Within DFT (r2SCAN), tetragonal CdScSe2 [P4/mmm, No. 123] is found to have a ΔH_f of -1.20 eV per atom.
PtPd2In [P4/mmm] was studied in hybrid DFT (HSE06) (remark: doubtful: it includes the strain energy of another functional's geometry), where its ΔH_f equals -0.58 eV per atom.
triclinic Sc3AuO6 [P-1, No. 2] was studied in r²SCAN+D3(BJ) (remark: doubtful: it includes the strain energy of another functional's geometry), where its ΔH_f equals -2.97 eV per atom.
Within LAK, Ti3Mo2WB6 [C2] (remark: doubtful: it includes the strain energy of another functional's geometry) is found to have a ΔH_f of -0.81 eV per atom.
Within DFT (PBEsol), trigonal BaFeAsO6 [P312, No. 149] (remark: not the ground state) is found to have a ΔH_f of -1.76 eV per atom.
Within hybrid DFT (HSE06), orthorhombic BaZnIn2Ge [Imm2, No. 44] is found to have a ΔH_f of -0.37 eV per atom.
Within MACE-MPA-0 (machine-learned potential), tetragonal Ti4V4C3N [I4mm, No. 107] is found to have a ΔH_f of -0.75 eV per atom.
Within DFT (PBEsol), hexagonal Mg3CuGa2Al3 [P-62m, No. 189] is found to have a ΔH_f of -0.16 eV per atom.
Within DFT (PBEsol), tetragonal ZnBeSi2As4 [I-4, No. 82] is found to have a ΔH_f of -0.18 eV per atom.
Within DFT (r2SCAN), Ni4W [I4/m] is found to have a ΔH_f of -0.06 eV per atom.
Within DFT-LDA, monoclinic ordered Ge0.8Si0.2 [C2/m, No. 12] is found to have a ΔH_f of 0.01 eV per atom.
In2Au4AsBi [I4/mmm] was studied in hybrid DFT (HSE06) (remark: doubtful: it relaxed to a cell whose proportions differ from the given one's by over 8%), where its ΔH_f equals 0.01 eV per atom.
Within hybrid DFT (HSE06), orthorhombic ZnP2 [Pna21, No. 33] is found to have a ΔH_f of -0.32 eV per atom. In experiments on ZnP2 (phase not stated), the formation enthalpy is -24.3 kcal/mol (298 K).
Within SCAN, orthorhombic KAgO2 [Pmmm, No. 47] is found to have a ΔH_f of -0.87 eV per atom.
Within DFT (r2SCAN), cubic Ti2NbPt [Fm-3m, No. 225] is found to have a ΔH_f of -0.58 eV per atom.
Within PET-OMAD-S (machine-learned potential), tetragonal Pb4MgS3Se2 [I4mm, No. 107] is found to have a ΔH_f of -0.66 eV per atom.